Calculated properties

RPBE gives asymmetric Σ75 boundary between bcc Mo grains with (3 -4 0) and (2 -11 10) boundary planes, misorientation 52.2°, with an interstitial H atom (stability rank 66 (of 210 sites, from the most stable down) by ML interatomic potential, 0.67 solute atoms per nm² of area) (remark: not checked against measurements) an E<sub>seg</sub> relative to the most stable site in bulk Mo (negative if bound) of -0.41 eV.